First-principles data

Task: estimate the r²SCAN+rVV10 result for a surface O atom (bonded to 2 Si, and to Hf of the adsorbate; 1.5 Å below the adsorbate-free surface's top heavy atom) beside intact adsorbed Hf(OEt)4 on amorphous SiO2 with 4.1 Si-CH3 groups/nm² (surface concentration Γ = 0.34 nm⁻²) (remark: one small patch, and a learned potential made the glass).
Answer: shortest bond length O-Si 1.62 Å, longest bond length O-Si 1.64 Å and bond length O-Hf (to the adsorbate) 2.65 Å

Task: estimate the r²SCAN+rVV10 result for an O atom (bonded to 2 Si of the surface) of adsorbed atomic O on Si0.5Ge0.5(100)-(2×1), with one Cl on each dimer atom (coverage 0.82 per nm²) (remark: one random arrangement of the alloy; a bond of the surface opens).
Answer: shortest bond length O-Si (to the surface) 1.63 Å, longest bond length O-Si (to the surface) 1.65 Å and height above the adsorbate-free surface's top heavy atom -2.2 Å